Computed values

With transition-state theory on rev-vdW-DF2//r²SCAN+rVV10, we obtain for the reaction Ru(tmm)(CO)3 → Ru(tmm)(CO)2* + CO* (Ru(tmm)(CO)3 = tricarbonyl(trimethylenemethane)ruthenium) at a full inhibitor layer of butanethiol (bound by BuSH → C4H9S* + ½ H2; 5.9 per nm²) on clean copper (100) surface (1.01 nm² surface unit cell, gas-phase pressure of 10 Pa) (remark: not checked against measurements; a higher saddle may lie on the way; a surface atom is drawn up, over an unknown barrier; an unconfirmed saddle; with estimated vibrations) a Arrhenius activation energy of the reaction from the adsorbed state (250 °C) of 2.83 eV, a log10 of the rate constant of the reaction from the adsorbed state in s⁻¹ (250 °C) of -14.5 and a log10 of the forward rate per site in s⁻¹, ignoring the reverse reaction (250 °C) of -26.2. With HSE06-D3(BJ)//r²SCAN+rVV10, we obtain for the reaction Ru(EtCp)2 → Ru(EtCp)* + EtCp* (with further changes of bonds, opening one of the surface's Si-Ge bonds; Ru(EtCp)2 = bis(ethylcyclopentadienyl)ruthenium) on Si0.5Ge0.5(100), with OH on each dimer's Si and H on its Ge, on alternate sides of the row (1.22 nm² cell) (remark: r2SCAN+rVV10 missed its lab check on barriers; a higher saddle may lie on the way; one random arrangement of the alloy) an activation barrier (from the adsorbed state) of 3.57 eV and a transition-state energy (relative to the separated reactants) of 2.50 eV. With transition-state theory on HSE06-D3(BJ)//r²SCAN+rVV10, we obtain for tricarbonyl(trimethylenemethane)ruthenium adsorbed on a full inhibitor layer of (dimethylamino)dimethyl(3,3,3-trifluoropropyl)silane (bound by SiMe2(C2H4CF3)(NMe2) + H* → SiC5H10F3* + C2H7N; 2.1 per nm²), less one molecule per cell, on amorphous SiO2 with 4.1 OH per 100 Å² of surface (1.45 nm² surface unit cell, gas-phase pressure of 10 Pa) (remark: not checked against measurements; one patch of a glass that a learned potential made; the slab has a lower form; with estimated vibrations) a log10 of the equilibrium fractional coverage by the intact molecule, ignoring reactions (250 °C) of -7.3. Calculations on tricarbonyl(2,3-dimethylbutadiene)ruthenium adsorbed on H-terminated Ru(0001) with one H atom in every fcc hollow (cell footprint 1.01 nm²) with transition-state theory on optB88-vdW//r²SCAN+rVV10 (remark: not checked against measurements; another reaction may be faster) yield a Arrhenius activation energy of molecular desorption (250 °C) of 0.63 eV, a log10 of the rate constant of molecular desorption in s⁻¹ (150 °C) of 9.8, a log10 of the rate constant of molecular desorption in s⁻¹ (250 °C) of 11.3, a log10 of the rate constant of molecular desorption in s⁻¹ (350 °C) of 12.3 and a log10 of the rate constant of molecular desorption in s⁻¹ (450 °C) of 12.9.